the Hf-O bond-breaking step in wet etching of HfO2 (modeled by the Hf(OH)2F-OHf(OH)3 cluster) by liquid water (3 further explicit waters, in pure water, hydrolysis) was studied in r2SCAN-D4/SMD//B3LYP-D4 (remark: this method missed its lab check; the change with temperature is unreliable; the metal has fewer neighbors than in many solids, so may react far more easily than its film; the metal may hold too few waters; ωB97M-V's barriers on metals are below measured ones; forms with a further bridge, which can be much lower, were left out), where its log₁₀(k_TST/s⁻¹) per bond (pure H₂O, 80 °C) equals 5.0 and its log₁₀(k_TST/s⁻¹) per bond (pure H₂O, 160 °C) equals 6.3. Within r2SCAN on HSE06 geometries, an O-on-N substitution next to a F interstitial defect in GaN (charge +1, spin 1/2, about C1 symmetry, nucleus: Ga with 4 N at 1.94 to 1.95 Å, 1.95 Å from the atom with the most spin) (remark: this charge is never the stable one; the isotropic part lacks core polarization; in a test radical the isotropic part was over 25% off the all-electron value) is found to have a Fermi contact term for ⁶⁹Ga of -76.6 MHz and a b(⁶⁹Ga) (axial hf term, A∥ = a + 2b) of -2.32 MHz. formation of cyclo[C(CH2CH3)CH2CH2CH2CH2CH]* and H* from cyclo[C(CH2CH3)CH2CH2CH2CH2CH2]* on the Ru(10-11) facet was studied in harmonic transition-state theory on rev-vdW-DF2 (remark: this method missed its lab check on barriers), where its log10 k_fwd (s⁻¹) at 200 °C equals 12.8, its log10 k_fwd (s⁻¹) at 300 °C equals 12.9, its log10 k_fwd (s⁻¹) at 400 °C equals 13.0 and its log10 of the reverse rate constant in s⁻¹ at 300 °C, per site at unit coverages equals 5.8. The initial uptake of bis(ethylbenzene)molybdenum after the inhibitor pyridine (100 Pa; a full layer wherever it stays) on bare Mo(110) versus amorphous Si3N4 with 4.3 NH2 and 4.3 NH per nm² (precursor at 10 Pa) was studied in transition-state theory on r2SCAN+rVV10 (no better than guessing on published processes) (remark: this method missed its lab check on sticking probabilities; first steps on ideal surfaces, not a film's selectivity; one patch of a glass that a learned potential made; the slab has a lower form; this approach missed its lab check on selectivity; uptake on Mo(110) may be too high; uptake on Si3N4 is rough), where its log10(R_Mo(110)/R_Si3N4) for uptake at 150 °C equals 0.4, its log10(R_Mo(110)/R_Si3N4) for uptake at 250 °C equals 0.5 and its log10(R_Mo(110)/R_Si3N4) for uptake at 350 °C equals 0.6. Within r2SCAN-D4//ωB97X-D3(BJ), the unimolecular decomposition of SnCl3I(g) to SnCl2I(g) and Cl(g) (remark: not checked against measurements) is found to have an energy required to break the bond at T = 0 K of 3.40 eV. Within HSE06, a single Cl-for-O substitution in an amorphous oxide with cation composition In:Ga:Zn = 4:1:1 (at an O site originally bonded to Zn at 1.96 Å, In at 2.09 Å, In at 2.14 Å, In at 2.20 Å, Fermi level at the conduction band minimum, against ½Cl2 and ½O2) (remark: a learned potential made the glass; not checked against measurements; one site in one model; includes a lasting rearrangement of the glass) is found to have an E_f (q = +1) of 1.64 eV. Within LAK + Landauer transport, the CsCl-type NiAl(110)–F–CsCl-type NiAl(110) junction with 3.4 F atoms per nm² (listed from the bottom up, close-packed rows parallel) (remark: the same calculation in r2SCAN missed its lab check on sharp joins of pure metals; an idealized interface) is found to have an areal resistance of 0.820 fΩ m², a mean electron reflection probability of 45.7 % and a Landauer conductance divided by cross-sectional area of 0.5567 ×10¹⁵ S/m². Within HISS + one-dimensional multiphonon theory with HSE06 coupling, Mn at a substitutional site in Si (net spin 3 μB at charge 0 and 4 μB at charge -1) (remark: may be a broken-symmetry spin state; the carrier changes its orbital on the way; from an extrapolated curve; other routes probably dominate; such values missed their lab check badly, and real capture can be far faster) is found to have a direct NMP electron capture cross section, 300 K, charge state 0 of 2.1e-24 cm². Fe migration by the vacancy mechanism in wurtzite AlN (P63mc) (path: the lowest for long-range travel within one plane, on Al's site, paired with a vacancy of Al, charge -3) was studied in r2SCAN (remark: not checked against measurements), where its E_mig equals 2.27 eV. Within transition-state theory on optB88-vdW//r2SCAN+rVV10, the reaction Mo(CO)6 → Mo(CO)5* + CO* at a full inhibitor layer of methanethiol (bound by MeSH → CH3S* + ½ H2; 8.1 per nm²) on bare W(110) surface (1.48 nm² cell, gas at 10 Pa) (remark: not checked against measurements; a higher saddle may lie on the way; from a constrained structure, not a true saddle; other bonds change too; the inhibitors move aside, over an unknown barrier; the product can fall back, so it assumes a further step that takes 1 s; the top may be a constrained point on the way into the layer; with estimated vibrations) is found to have a log10 of the net turnover frequency in s⁻¹ at 150 °C, neglecting competing reactions of -35.0, a log10 of the net turnover frequency in s⁻¹ at 250 °C, neglecting competing reactions of -29.1 and a log10 of the net turnover frequency in s⁻¹ at 350 °C, neglecting competing reactions of -26.7. Within LAK on r2SCAN geometries, an O atom (bonded to 2 In and 2 Zn at 1.96 to 2.12 Å) in non-crystalline In–Ga–Zn oxide with [In]:[Ga]:[Zn] = 5:1:6 (defect-free, quenched sample 3) (remark: such values missed their lab check; a learned potential made the glass) is found to have a C_Q(¹⁷O) of 3.22 MHz. the gas-phase reaction [LuH3]2 → 2 LuH3 was studied in PBE0-D3(BJ) (remark: not checked against measurements), where its ΔH_diss(298 K) equals 268.2 kJ/mol and its reaction entropy change at 298 K, 1 bar equals 192 J/(mol K).